DFT (r2SCAN) predicts that ScAg5As (scandium silver arsenide) (P4/mmm, #123) (+2% biaxial strain in the (001) plane) has a DOS within ~0.2 eV of E_F of 0.471 states/eV per atom, a strain energy E_s of 2.598 meV atom⁻¹ and a mean in-plane stress σ_∥ (positive = tensile) of 1.166 GPa.
DFT (LDA) predicts that NiSi2 (Fm-3m) has an elastic stiffness constant C44 of 78.86 GPa, an isotropic Poisson ratio (VRH) of 0.352, a longitudinal sound speed in the polycrystalline material of 6.923 km/s, a transverse elastic wave velocity in the polycrystal of 3.305 km/s and an elastic-constant Debye temperature T_D of 473.4 K.